DFT results

With r2SCAN, we obtain for AgSO4 (silver(II) sulfate) (space group I-4) an electronic DOS in a window of about ±0.2 eV centered on the Fermi energy of 0.610 states/eV per atom.

Calculations on Ta2AgAl5 (space group P4/mmm) with LDA (remark: doubtful: it includes the strain energy of another functional's geometry) yield a heat of formation of -0.1 eV atom⁻¹.

With PBEsol, we obtain for SrRu2BGe2 (space group P4/mmm) an electronic DOS in a window of about ±0.2 eV centered on the Fermi energy of 0.364 states/eV per atom, a G_VRH of 89.51 GPa, a Hill Young's modulus EH of 219.8 GPa, a C11 of 337.5 GPa, a C12 of 95.03 GPa and a C13 of 51.35 GPa.

With rVV10, we obtain for LaY5Cl6 (space group Cm) an average bond length from Y to its 3 closest atoms of 2.786 Å and an average bond length from La to its 3 closest atoms of 2.946 Å.

With HSE06, we obtain for BeZn4S5 (space group I-4m2) a C13 of 62.83 GPa, a C33 of 116.0 GPa, a C44 of 51.72 GPa, a VRH Poisson's ratio of 0.289, a longitudinal wave velocity of the polycrystalline aggregate of 5.863 km s⁻¹ and a polycrystalline transverse sound velocity of 3.195 km s⁻¹.

Calculations on SrMgAg5 (space group I-4m2) with PBEsol yield a C44 of 21.61 GPa, a VRH Poisson's ratio of 0.341, a longitudinal wave velocity of the polycrystalline aggregate of 3.693 km s⁻¹, a polycrystalline transverse sound velocity of 1.812 km s⁻¹ and a Debye temperature from elastic constants of 223.3 K.

Calculations on Mg2LuAg (space group F-43m) with vdW-DF-C09 yield an electronic DOS in a window of about ±0.2 eV centered on the Fermi energy of 0.587 states/eV per atom and an average electron speed at the Fermi level of 4.875 10⁵ m/s.

Calculations on Cu3TaS2Te2 (space group Cmm2) (at 4 GPa) with HSE12s yield a theoretical E_gap of 1.7 eV.

Calculations on HfNb4 (space group C2/m) with PET-OMat-S (machine-learned potential) yield a G_VRH of 21.78 GPa, a Hill Young's modulus EH of 62.22 GPa, a VRH Poisson's ratio of 0.428, a longitudinal wave velocity of the polycrystalline aggregate of 4.254 km s⁻¹, a polycrystalline transverse sound velocity of 1.505 km s⁻¹ and a Debye temperature from elastic constants of 190.8 K.

With PBEsol, we obtain for Ga3AlSb2As2 (space group Pm) a longitudinal wave velocity of the polycrystalline aggregate of 4.542 km s⁻¹, a polycrystalline transverse sound velocity of 2.591 km s⁻¹ and a Debye temperature from elastic constants of 291.1 K.

With r2SCAN, we obtain for HgZnSn2Sb4 (space group I-4) (+3% shear strain between [110] and [001]) an average distance from each atom to its closest neighbor of 2.716 Å, a minimum first-shell distance around Hg of 2.794 Å and a distance from Hg to its farthest first-shell neighbor of 2.808 Å.

With PBEsol, we obtain for L10 ZnPt (space group P4/mmm) an electronic DOS in a window of about ±0.2 eV centered on the Fermi energy of 0.222 states/eV per atom and an average electron speed at the Fermi level of 10.98 10⁵ m/s.

Calculations on Sn3STe2 (space group Cm) with PBEsol yield a bulk elastic modulus of 43 GPa.

With HSE06+BSE, we obtain for Sr2ScNbO6 (space group Fm-3m) a lowest direct exciton binding energy of 0.521 eV and an index of refraction at 589 nm (excitons included) of 2.274.

Calculations on BaMg3La2 (space group P4/mmm) (-3% uniaxial strain along [110]) with PET-OMAD-S (machine-learned potential) yield a V/N of 32 Å^3/atom.

Calculations on Na2TiO3 (space group Imm2) with PBEsol yield a bulk elastic modulus of 66 GPa.

Calculations on Zr2S3Se (space group P-3m1) with MACE-MPA-0+D3(BJ) (machine-learned potential) yield a V/N of 23 Å^3/atom.

Calculations on MgZn5SSe5 (space group Cm) with PBEsol yield a hole effective mass (harmonic mean over directions) of 0.414 m_0.

With LAK, we obtain for Ni2PdSn (space group P63/mmc) an electronic DOS in a window of about ±0.2 eV centered on the Fermi energy of 0.642 states/eV per atom.

Calculations on SiHF3 (trifluorosilane) (space group Cmc21) (at 6 GPa) with r2SCAN+D3(BJ) yield a lowest optical phonon frequency at Γ (imaginary shown as negative) of 89.54 1/cm.

With r2SCAN, we obtain for Hg4ZnS4Se (space group R3m) a V/N of 25 Å^3/atom.

Calculations on Sc2MgO4 (space group R3m) with r2SCAN yield a static k value of 19.

With LAK, we obtain for Ti6Ga2C (space group P4/mmm) (+2% uniaxial strain along [001], other dimensions held) a theoretical E_gap of 0.0 eV.

With HSE06, we obtain for NbCuZn (space group P-6m2) (on the lattice of NbIrZn) (remark: without LO-TO splitting) a highest-frequency Γ mode without LO–TO splitting of 230 1/cm.